{"formula": "MgRuGa", "sg": "Pmmm, no. 47", "case": "ε_biax = +0.8% in the (100) plane", "xc": "HISS", "calculated band gap [eV]": 0.00}
{"formula": "TiTaAl", "sg": "P63/mmc", "xc": "HSE", "calculated band gap [eV]": 0.00}
{"formula": "ordered AlP0.25As0.75", "sg": "Pmm2, no. 25", "case": "uniaxial [001] strain of -1.5%", "xc": "evGW@r²SCAN", "calculated band gap [eV]": 2.16}
{"formula": "Pd2CuSn2", "sg": "C2/m, no. 12", "xc": "HSE12s", "calculated band gap [eV]": 0.00}
{"formula": "ordered PbS0.25Se0.5Te0.25", "sg": "R3m, no. 160", "xc": "HISS", "calculated band gap [eV]": 1.03}
{"formula": "RuPtGa2", "sg": "Fm-3m, no. 225", "xc": "HISS", "calculated band gap [eV]": 0.00}
{"formula": "In2GaP3", "sg": "P3m1, no. 156", "xc": "QSGW", "calculated band gap [eV]": 1.71}
{"formula": "ordered Cd0.5Zn0.5Te", "sg": "Pmm2, no. 25", "case": "ε_biax = +2% in the (001) plane", "xc": "RS-DDH", "calculated band gap [eV]": 1.60}
{"formula": "ordered Ta0.5Nb0.5Pt", "sg": "C2/m, no. 12", "xc": "HSE12s", "calculated band gap [eV]": 0.00}
{"formula": "Ga2S2Te", "sg": "Cc, no. 9", "xc": "HSE", "calculated band gap [eV]": 2.68}
{"formula": "rock-salt GaTe", "sg": "Fm-3m", "xc": "revTPSS", "calculated band gap [eV]": 0.00, "measured": "GaTe (layered, C2/m): band gap = 1.8 eV (0 K)"}
{"formula": "In2BiSbSe4", "sg": "P2/m, no. 10", "case": "(001) biaxial strain, ε_∥ = +1.6%, ε_⊥ = 0", "xc": "HSEsol", "calculated band gap [eV]": 0.00}
{"formula": "SrV2O6 (strontium metavanadate)", "sg": "C2/m, no. 12", "case": "lattice parameters set to BaV2O6 values", "xc": "HSE", "calculated band gap [eV]": 4.50}
{"formula": "FeRh3Al2", "sg": "P4/mmm, no. 123", "case": "uniaxial [100] strain of -1.5%", "xc": "HISS", "calculated band gap [eV]": 0.00}
{"formula": "MgIn2SnN4", "sg": "I-42m, no. 121", "xc": "HSE", "calculated band gap [eV]": 1.34}
{"formula": "Au2In", "sg": "Fd-3m, no. 227", "xc": "N12-SX", "calculated band gap [eV]": 0.00}
{"formula": "ordered Hg0.75Zn0.25Se0.5Te0.5", "sg": "Amm2, no. 38", "case": "lattice parameters set to Cd3ZnSe2Te2 values", "xc": "r²SCAN", "calculated band gap [eV]": 0.00}
{"formula": "GaAl2BN4", "sg": "I-4, no. 82", "case": "P = 8 GPa", "xc": "HSE", "calculated band gap [eV]": 4.39}
{"formula": "wurtzite MgTe", "sg": "P63mc", "xc": "LDA", "calculated band gap [eV]": 2.42, "measured": "band gap = 3.49 eV (β, wurtzite, direct)"}
{"formula": "W2Nb", "sg": "Cmcm, no. 63", "case": "ε_biax = -1.2% in the (100) plane", "xc": "HISS+SOC", "calculated band gap [eV]": 0.00}
{"formula": "Pt2Al", "sg": "Fm-3m, no. 225", "xc": "vdW-DF3-opt2", "calculated band gap [eV]": 0.00}
{"formula": "Ti3C2As", "sg": "P63/mmc", "xc": "HSE", "calculated band gap [eV]": 0.00}
{"formula": "TaRuIrCo", "sg": "Pmmm, no. 47", "xc": "HSE", "calculated band gap [eV]": 0.00}
{"formula": "NaIrTe2", "sg": "P63/mmc, no. 194", "case": "ε_biax = +1.5% in the (0001) plane", "xc": "PBE0", "calculated band gap [eV]": 1.60}